| formula | symmetry | theory | result |
|---|---|---|---|
| U3PuN4 | Cmmm | r²SCAN | Pu-projected spin moment magnitude from a calculation with spin-orbit coupling 4.07 μ_B; total spin moment (SOC included) 3.12 μB per formula unit |
| MnPaCl6 | P-31m | r²SCAN+U+rVV10 | Mn-projected spin moment magnitude from a calculation with spin-orbit coupling 4.48 μ_B; Pa-projected spin moment magnitude from a calculation with spin-orbit coupling 0.82 μ_B; total spin moment (SOC included) 4.06 μB per formula unit |
| Li2UZr2S6 | C2/m | r²SCAN | U-projected spin moment magnitude from a calculation with spin-orbit coupling 2.07 μ_B |
| MnPd6Au2 | P-1 | r²SCAN | Mn-projected spin moment magnitude from a calculation with spin-orbit coupling 4.26 μ_B |